Formula; Space group; System; Theory; Remark; Result
SnSi5C6; #25; neutral O_i center, 48-atom cell, chemical potentials of the pure elements; LAK; doubtful: it includes the strain energy of another functional's geometry; energy of formation 0.17 eV
Pd3CaSr2Sb4; #115; neutral V_Sb center (site 1 of 3), 30-atom cell, chemical potentials of the pure elements; PET-OMat-S (machine-learned potential); -; energy of formation 1.06 eV
Cu2TiGe; #123; neutral C_i center, 32-atom supercell; r2SCAN meta-GGA; -; DOS near E_F (about ±0.4 eV) 0.460 states/eV per atom
Ni2SmB2C; #139; -; DFT (PBEsol); -; total magnetic moment per atom 0.93 μB/atom
PdAgSn4; P4/mmm; (101) surface, 15.1 Å film; DFT (PBEsol); -; E_surf 0.60 J m⁻²
RbCdSbBr6; P312; -; PET-OMat-S (machine-learned potential); -; "elastic modulus C44 3.96 GPa; Poisson's ratio (Voigt–Reuss–Hill average) 0.333; speed of sound (longitudinal, polycrystalline) 2.099 km s⁻¹; transverse wave speed c_T in a polycrystalline solid 1.051 km s⁻¹; elastic Debye temperature θ_D 102.6 K"
(100) Pb2AgClBr4 surface; #12; t_film = 17.8 Å; DFT (PBEsol); -; E_surf 0.35 J m⁻²
vacancy-ordered double perovskite Rb2TeI6; #128; neutral V_Rb center, 36-atom cell, chemical potentials of the pure elements; DFT (PBEsol); -; energy of formation 3.93 eV
(100) Zn5Au2Co surface; #139; t_film = 9.8 Å; DFT-LDA; -; DOS near E_F (about ±0.2 eV) 0.363 states/eV per atom
(100) V3Si2 surface; #127; t_film = 9.5 Å; MS1; -; calculated electronic band gap 0.00 eV
(110) Pd5MnMg4 surface; #123; t_film = 6.4 Å; r²SCAN+rVV10; not the ground state; vacuum work function 4.16 eV
Bi2LuYO8; #5; -; r2SCAN meta-GGA; -; E_form -2.19 eV atom⁻¹
CdRaSbF; #129; neutral Cd_Sb center, 32-atom cell, chemical potentials of the pure elements; BEEF-vdW; doubtful: it includes the strain energy of another functional's geometry; energy of formation 1.44 eV
Ca4GeP; #123; Sc_Ca center, sublattice concentration 1/16; PET-OMAD-S (machine-learned potential); -; substitution energy E_sub 0.60 eV
Zr2Ta6Rh; Immm; -; PET-OMat-S (machine-learned potential); -; bulk elastic modulus 159 GPa
(010) CuHf2Ge surface; #11; t_film = 7.5 Å; LDA (VWN); doubtful: it includes the strain energy of another functional's geometry; E_surf 2.19 J m⁻²
Ru2FeB3; #155; -; RPA@r²SCAN; -; formation energy referenced to the P-6m2 phases of RuB and FeB 21.07 meV per atom
(100) BiTiHf surface; #62; t_film = 10.9 Å; DFT (PBEsol); -; vacuum work function 3.34 eV
Sn2O3; -; Bi substituting for Sn (6-fold site) in a sheet, 1 in 12; rev-vdW-DF2; doubtful; CBM depth below vacuum 5.58 eV
Heusler Co2MnGe; -; Ni_Co center, sublattice concentration 1/16; SCAN+rVV10; -; "DOS near E_F (about ±0.4 eV) 0.324 states/eV per atom; DOS spin polarization near E_F 72.90 %; total spin moment m_s of the cell 41.04 μ_B; maximum local spin moment 3.283 μ_B"
SnSrK2Br6; #146; Sb_Sn center, sublattice concentration 1/4; r2SCAN meta-GGA; -; "total spin moment m_s of the cell 1 μ_B; maximum local spin moment 0.465 μ_B"
orthorhombic MgSiN2; -; Hf_Mg center, sublattice concentration 1/8; DFT (PBEsol); -; "total spin moment m_s of the cell 1.926 μ_B; maximum local spin moment 0.508 μ_B"
ordered Sn0.45Ge0.15Si0.4; #5; -; DFT (PBEsol); doubtful: it relaxed to a cell whose proportions differ from the given one's by over 8%; atomic volume 26.6 Å³/atom
Pt3Te8; #148; neutral V_Pt center, Te-rich limit, 33-atom supercell; r2SCAN meta-GGA; -; energy of formation 0.24 eV